First-principles data

* IrLa$_2$O$_5$ (I4/m), -0.8% biaxial strain in the (100) plane: r²SCAN electronic density of states near the Fermi level (within about 0.4 eV) 0.591 states/eV per atom, strain-induced change in total energy 1.480 meV atom⁻¹, average in-plane normal stress (+ tensile, − compressive) -1.952 GPa
* Sc2Hf5ZrN8 (I4/mmm), -2% biaxial strain in the (110) plane: r²SCAN electronic density of states near the Fermi level (within about 0.4 eV) 0.269 states/eV per atom, strain-induced change in total energy 20.46 meV atom⁻¹, average in-plane normal stress (+ tensile, − compressive) -14.70 GPa
* As$_2$Sc$_3$Se (P6$_3$/mmc), -1.5% uniaxial strain along [0001]: GGA-PBEsol electronic density of states near the Fermi level (within about 0.4 eV) 0.300 states/eV per atom, strain-induced change in total energy 1.757 meV atom⁻¹, axial stress under uniaxial loading (tensile positive) -1.869 GPa
* Au$_8$In$_3$Sn (R3m): optB88-vdW electronic density of states near the Fermi level (within about 0.4 eV) 0.411 states/eV per atom
* CrFe$_4$Ti$_6$W (I4/mmm): r²SCAN electronic density of states near the Fermi level (within about 0.4 eV) 0.702 states/eV per atom
* PdGe2 (Cmce), +4.5% uniaxial strain along [001]: HSE06 electronic density of states near the Fermi level (within about 0.4 eV) 0.311 states/eV per atom, strain-induced change in total energy 13.59 meV atom⁻¹, axial stress under uniaxial loading (tensile positive) 5.347 GPa
* HfTaTeSSe2 (Pm): r2SCAN+rVV10 electronic density of states near the Fermi level (within about 0.4 eV) 0.428 states/eV per atom
* CdCo$_6$Li$_2$Si$_3$ (Cmmm), on the lattice of Co6Zn2CdSi3: GGA-PBEsol (remark: doubtful: the average over energy may be far from the value at the Fermi level itself, and can even change the other way) electronic density of states near the Fermi level (within about 0.4 eV) 0.828 states/eV per atom
* FeCSi (C2/m), spins ferromagnetic: WC electronic density of states near the Fermi level (within about 0.4 eV) 0.445 states/eV per atom, near-E$_F$ spin polarization -7.12 %, maximum local spin moment 0.568 Bohr magnetons
* N$_5$RuZr$_5$ (C2/m), +3% uniaxial strain along [100], other dimensions held: rMS-RPBEl electronic density of states near the Fermi level (within about 0.4 eV) 0.533 states/eV per atom
* Ga7P3AsSb3 (Imm2): OFR2 electronic density of states near the Fermi level (within about 0.4 eV) 0.443 states/eV per atom
* MoS$_6$V$_2$ (P-1): HSE06 electronic density of states near the Fermi level (within about 0.4 eV) 0.133 states/eV per atom, near-E$_F$ spin polarization 21.61 %, maximum local spin moment 1.329 Bohr magnetons
* Co$_6$Fe$_5$Ga (Cmmm): HSEsol electronic density of states near the Fermi level (within about 0.4 eV) 0.134 states/eV per atom, near-E$_F$ spin polarization 80.64 %, maximum local spin moment 3.235 Bohr magnetons
* Gd$_4$PSnTe$_2$ (Imma), C2/m order with 46% unlike pairs: GGA-PBEsol electronic density of states near the Fermi level (within about 0.4 eV) 1.866 states/eV per atom, near-E$_F$ spin polarization -82.26 %, maximum local spin moment 6.940 Bohr magnetons, relative energy taking the P2/m atomic ordering with 46% unlike-species pairs as zero -0.094 meV atom⁻¹
* Bi$_3$La$_6$PTe$_2$ (C2/m), on the lattice of La6Bi3PSe2: LDA electronic density of states near the Fermi level (within about 0.4 eV) 0.332 states/eV per atom
* ScAg2O4 (I41/a), -1.5% uniaxial strain along [001]: v2-sregTM (remark: doubtful: the average over energy may be far from the value at the Fermi level itself, and can even change the other way) electronic density of states near the Fermi level (within about 0.4 eV) 0.507 states/eV per atom
* CsTlRuBr6 (I-4m2): r²SCAN electronic density of states near the Fermi level (within about 0.4 eV) 0.430 states/eV per atom, near-E$_F$ spin polarization -99.74 %, maximum local spin moment 1.469 Bohr magnetons
* Co$_6$NbTi$_5$ (Cmmm): GGA-PBEsol electronic density of states near the Fermi level (within about 0.4 eV) 1.159 states/eV per atom, near-E$_F$ spin polarization 9.86 %, maximum local spin moment 0.842 Bohr magnetons
* AsMn$_2$PPt$_{10}$ (I4/mmm), no spin: HSE06 electronic density of states near the Fermi level (within about 0.4 eV) 0.309 states/eV per atom, total energy relative to the ferromagnetically initialized calculation 4323 meV per Mn atom
* GePt$_6$Si$_2$ (Cmmm): r²SCAN electronic density of states near the Fermi level (within about 0.4 eV) 0.256 states/eV per atom, ΔE relative to the Fmmm configuration -3.330 meV atom⁻¹
* In$_3$S$_2$Te (P-3m1), on the lattice of Bi3TeS2: rev-vdW-DF2 electronic density of states near the Fermi level (within about 0.4 eV) 0.322 states/eV per atom
* WB2 (P6/mmm), on the lattice of MnB2: r²SCAN electronic density of states near the Fermi level (within about 0.4 eV) 0.329 states/eV per atom
* Pt$_9$RuW$_2$ (P4/mmm): LDA (VWN) electronic density of states near the Fermi level (within about 0.4 eV) 1.169 states/eV per atom
* Y5Ti3N8 (R-3m): AM05 electronic density of states near the Fermi level (within about 0.4 eV) 0.282 states/eV per atom
* Co$_3$SiU$_2$ (P6$_3$/mmc), +3.6% biaxial strain in the (0001) plane, other dimensions held: GGA-PBEsol electronic density of states near the Fermi level (within about 0.4 eV) 1.686 states/eV per atom, near-E$_F$ spin polarization 14.47 %, maximum local spin moment 0.539 Bohr magnetons, strain-induced change in total energy 45.08 meV atom⁻¹, average in-plane normal stress (+ tensile, − compressive) 13.46 GPa
* C$_{10}$H$_6$As$_4$O$_4$ (Fmmm), +2.4% biaxial strain in the (001) plane: r2SCAN+D3(BJ) electronic density of states near the Fermi level (within about 0.4 eV) 0.050 states/eV per atom
* Hf$_3$Se$_7$Sn$_2$Te$_3$ (P3m1): LDA electronic density of states near the Fermi level (within about 0.4 eV) 0.222 states/eV per atom
* Au$_4$PdY (Cmcm): r²SCAN electronic density of states near the Fermi level (within about 0.4 eV) 0.319 states/eV per atom, energy relative to the R3m phase 11.65 meV atom⁻¹
* As$_4$MoNb (P2/m), +1.5% shear strain between [010] and [001]: r²SCAN electronic density of states near the Fermi level (within about 0.4 eV) 0.337 states/eV per atom, strain-induced change in total energy 1.456 meV atom⁻¹, shear stress σ$_s$ 1.769 GPa
* MgO$_8$Pd$_4$ (R-3m), +1.2% shear strain between [11-20] and [1-100]: r²SCAN (remark: doubtful: the cells may differ in a second way, such as a distortion that only some of them made, so their differences needn't come from the stated change) electronic density of states near the Fermi level (within about 0.4 eV) 0.484 states/eV per atom
* Co$_2$FeGa$_2$Ir$_2$Zn (Fmm2): GGA-PBEsol electronic density of states near the Fermi level (within about 0.4 eV) 0.483 states/eV per atom, near-E$_F$ spin polarization -10.00 %, maximum local spin moment 2.872 Bohr magnetons, ΔE relative to the P4mm configuration 7.041 meV atom⁻¹
* Y3Rh2ZnAu2 (Ama2), +1.5% shear strain between [100] and [001]: vdW-DF-C09 electronic density of states near the Fermi level (within about 0.4 eV) 0.594 states/eV per atom